crystal, system, method, remark, total energy difference with respect to the polar Pca2_1 polymorph [meV per formula unit]
ZrO2 in the tetragonal P42/nmc phase with 6.25% magnesium and 6.25% tungsten substitution on the cation sublattice, "cell and ions relaxed to zero stress, single Zr28Mg2W2O64 SQS cell", r²SCAN, "the same calculation in r2SCAN+rVV10 missed its lab check; the tetragonal cell is distorted, and is tetragonal only on average", 4.9
"Si/Sn-codoped ZrO2 in the antipolar Pbca phase, 3.12 cation% Si and 3.12 cation% Sn", "cell and ions relaxed to zero stress, single Zr30SiSnO64 SQS cell", LDA, not checked against measurements, 0.3
monoclinic (P21/c) Hf0.25Zr0.75O2 with Ca on 3.12% of the cation sites and compensating vacancies on 1.56% of the O sites, "stress-free, one quasi-random Zr24Hf7CaO63 cell", LDA, not checked against measurements, -35.3
antipolar orthorhombic (Pbca) HfO2 with Al on 12.5% of the cation sites and W on 6.25% of the cation sites, "stress-free, one quasi-random Hf26Al4W2O64 cell", r2SCAN+rVV10, not checked against measurements, 20.5
antipolar orthorhombic (Pbca) ZrO2 with N on 1.56% of the anion sites and F on 1.56% of the anion sites, "stress-free, Zr32O62NF cell", LDA, not checked against measurements, -11.5
HfO2 in the tetragonal P42/nmc phase with 3.12% aluminum and 3.12% vanadium substitution on the cation sublattice, "cell and ions relaxed to zero stress, single Hf30AlVO64 SQS cell", r²SCAN, "the same calculation in r2SCAN+rVV10 missed its lab check; the tetragonal cell is distorted, and is tetragonal only on average", 27.4
ZrO2 in the tetragonal P42/nmc phase with 6.25% zinc and 6.25% tungsten substitution on the cation sublattice, "cell and ions relaxed to zero stress, single Zr28Zn2W2O64 SQS cell", GGA-PBEsol, the same calculation in r2SCAN+rVV10 missed its lab check, 7.9
Hf0.5Zr0.5O2 in the tetragonal P42/nmc phase with 3.12% calcium and 6.25% tantalum substitution on the cation sublattice, "cell and ions relaxed to zero stress, single Zr15Hf14Ta2CaO64 SQS cell", r2SCAN+rVV10, "this method missed its lab check; the tetragonal cell is distorted, and is tetragonal only on average", 40.4